## β-Si3N4(0001) with 6.0 NH2 and 6.0 NH per nm², surface N atom (bonded to 2 H and Si, and to Si of the adsorbate; donating an H bond to N; level with the adsorbate-free surface's top heavy atom) beside intact adsorbed SiCl2, coverage 0.67 per nm²
PBEsol ΔSCF on r2SCAN+rVV10 geometries results
remark: its lab check passed, but had no case like this; at best metastable, as a reacted form is lower
N 1s BE (vs. E_vac of the adsorbate-free surface, one-point calibration to experiment): 402.94 eV
N 1s binding energy shift relative to the substrate peak: 2.39 eV

## amorphous SiO2 with 4.1 OH groups/nm², N atom (in C12H33HfN4; bonded to 2 C and Hf; one of 3 alike) of reacted Hf(NEtMe)4 (turned into C12H33HfN4 (with H from the slab, on O)), coverage = 0.69/nm2
r2SCAN ΔSCF on r2SCAN+rVV10 geometries results
remark: its lab check passed, but had no case like this; one small patch, and a learned potential made the glass; the surface is metastable, as it has a lower form; other products may be lower
N 1s BE (vs. E_vac of the adsorbate-free surface, one-point calibration to experiment): 402.11 eV